{"compound": "HPbOI", "system": "point defect P_O in a sheet, 16.7% P", "method": "PBEsol", "remark": "doubtful", "net magnetic moment of the simulation cell (spin only) [μB]": 0.500, "highest spin magnetic moment among all atomic sites [μB]": 0.063}
{"compound": "InGa2N2As", "space_group": "P3m1", "system": "neutral point defect Va_Ga (next to 4 As), 48-atom cell", "method": "rMS-RPBEl", "remark": "doubtful", "net magnetic moment of the simulation cell (spin only) [μB]": 0.334, "highest spin magnetic moment among all atomic sites [μB]": 0.045}